Simulation summary

r2SCAN predicts that C14 W$_{2}$Ni$_{3}$Si has a volume of 12 Å³ per atom.